According to EAM (force field), NiPt5Fe2 in I4/mmm has a lowest zone-center optical phonon frequency (negative if imaginary) of 60.20 cm⁻¹.
At the r²SCAN level, BaSr2Tl3S3Cl3 in Cm (ε_biax = -2% in the (001) plane) shows a lowest zone-center optical phonon frequency (negative if imaginary) of 43.95 cm⁻¹, a direction-averaged optical dielectric constant of 4.193 and an isotropically averaged refractive index n(λ → ∞) of 2.048.
According to SevenNet-0 (machine-learned potential), NaLiO2 in P63/mmc has a lowest zone-center optical phonon frequency (negative if imaginary) of 93.36 cm⁻¹.
At the r²SCAN level, Nb5Cr in Cmmm (ε_biax = -3.6% in the (010) plane, all other strains zero) shows a lowest zone-center optical phonon frequency (negative if imaginary) of 129.1 cm⁻¹.